Simulation summary

scandium silver telluride (ScAgTe2) (space group No. 164), (10-10) surface, slab thickness = 10.8 Å by hybrid DFT (HSE06) -> ionization potential 5.55 eV
PtPd9Ag2 intermetallic (space group No. 123), zinc atom occupying a silver lattice site, site fraction 1/4 by hybrid DFT (HSE06) -> density of states within about 0.4 eV of the Fermi level 0.891 states/eV per atom
ordered Cd0.5Zn0.5SiP2 (space group No. 82), antimony atom occupying a zinc lattice site, site fraction 1/5 by DFT (r2SCAN) -> lattice constant a 5.631 Å, lattice constant c 10.34 Å, mean distance from the doped site to its 4 nearest neighbours 2.685 Å, change in volume per atom 2.092 %
L12 titanium trialuminide (space group No. 221), sodium atom occupying a titanium lattice site, site fraction 1/8 by DFT (r2SCAN) -> substitution energy 1.95 eV
KTaO3 (space group C2/m), Zr substituting for Ta, 1 in 6 by optB88-vdW -> net spin moment of the cell 1 μB, largest spin moment on one atom 0.480 μB
TiNi2Cu intermetallic (space group No. 123) by sX-LDA -> density of states within about 0.4 eV of the Fermi level 0.389 states/eV per atom
hafnium tin platinum selenide (HfSnPt2Se8) (space group No. 12) by DFT (LDA) -> density of states within about 0.4 eV of the Fermi level 0.231 states/eV per atom
LaTaN2O (space group Fmm2), S substituting for N (4-fold site), 1 in 12 by hybrid DFT (HSE06) -> substitution energy 1.05 eV
barium strontium tin sulfide (Ba2Sr2SnS5) (space group No. 8) by DFT-PBEsol -> onset of strong absorption (10 per μm) 1.631 eV, refractive index at 589 nm 2.433, refractive index at 193 nm 1.947, extinction coefficient at 193 nm 1.568
21R-silicon carbide, selenium atom occupying a silicon lattice site (site 1 of 7), 14.3% Se substitution by hybrid DFT (HSE06) -> theoretical gap between filled and empty levels 0.000 eV
YGeS (space group I4/mmm), (100) surface, 5.6 Å film by rev-vdW-DF2 -> theoretical band gap 0.00 eV
niobium tungsten oxide (NbWO4) (space group No. 109), (110) surface, slab thickness = 9.8 Å by DFT-PBEsol -> density of states within about 0.2 eV of the Fermi level 0.342 states/eV per atom
Ca3Au9Sn2 intermetallic (space group No. 12), (010) surface, slab thickness = 10.4 Å by r2SCAN+SOC -> work function 4.58 eV
stibnite antimony trisulfide (space group No. 62), arsenic atom occupying a sulfur lattice site (2-fold site), site fraction 1/24 by r2SCAN+rVV10 (remark: doubtful: it includes the strain energy of another functional's geometry) -> substitution energy 1.59 eV
Na5SbO5 (space group No. 12) by AM05 (remark: doubtful: it includes the strain energy of another functional's geometry) -> formation energy -1.47 eV/atom
manganese nickel cobalt boride (MnNiCo6B4) (space group No. 38) by DFT (r2SCAN) -> magnetic moment 0.92 μB/atom
ordered Sc2Al0.5In0.5Se (space group No. 10) by DFT-PBEsol -> theoretical band gap 0.00 eV
Ge7SbSi16 (space group P-3m1), far pair by DFT (r2SCAN) -> theoretical widest gap near the Fermi level 0.279 eV, theoretical gap between filled and empty levels 0.000 eV
Ca2Cu4Si3P (space group P4mm), neutral Cu vacancy (next to 2 P and 2 Si), 30-atom cell, from the pure elements by DFT (r2SCAN) -> formation energy 0.98 eV
Al2Ga2N3P (space group No. 160), mercury atom occupying an aluminum lattice site (3-fold site), site fraction 1/8 by DFT (r2SCAN) -> density of states within about 0.4 eV of the Fermi level 0.046 states/eV per atom
Pd2B (space group Pnnm), Ga substituting for B, 1 in 8 by vdW-DF2 -> substitution energy -0.01 eV
Y3Cu2 intermetallic (space group No. 65) by hybrid DFT (HSE06) -> density of states within about 0.2 eV of the Fermi level 0.675 states/eV per atom
calcium vanadium antimonide (CaV3Sb4) (space group No. 69), niobium atom occupying a vanadium lattice site (site 1 of 2), site fraction 1/12 by hybrid DFT (HSE06) -> substitution energy -0.12 eV
CrSeI (space group No. 11), ultrathin sheet, layer number N = 1 by r2SCAN+rVV10 -> magnetic moment 1.00 μB/atom
CoPt5 (space group Amm2), neutral O interstitial, 36-atom cell by DFT-PBEsol (remark: doubtful) -> net spin moment of the cell 19.89 μB
YMn2Al5 intermetallic (space group No. 139), neutral aluminum vacancy (13-fold site), 32-atom supercell, referenced to the pure elements by r2SCAN+rVV10 (remark: doubtful: it includes the strain energy of another functional's geometry) -> formation energy 2.41 eV
tin zinc telluride (SnZnTe2), neutral tellurium vacancy (next to 3 Sn) in a sheet, cell size N_atoms = 36 by DFT (r2SCAN) -> height between the outermost atoms 5.489 Å, mean outward shift of the defect site's first shell of neighbours -0.267 Å, largest shift of a host atom 0.337 Å
magnesium scandium manganese oxide (MgSc2MnO6) (space group No. 148), calcium atom occupying a magnesium lattice site, site fraction 1/4 by r2SCAN+rVV10 -> net spin moment of the cell 12 μB, largest spin moment on one atom 2.635 μB
SnIn2CdAsP3 (space group No. 8) by PET-OMat-S (machine-learned potential) -> volume 27.1 Å³/atom
Cd2GeAs4 (space group No. 62), gallium atom occupying a germanium lattice site, site fraction 1/4 by hybrid DFT (HSE06) (remark: doubtful: it includes the strain energy of another functional's geometry) -> substitution energy 0.03 eV
Sc6As5Se (space group No. 12) by DFT (r2SCAN) -> density of states within about 0.4 eV of the Fermi level 0.207 states/eV per atom
strontium hafnium arsenide (SrHf3As4) (space group No. 194) by BEEF-vdW -> density of states within about 0.4 eV of the Fermi level 0.362 states/eV per atom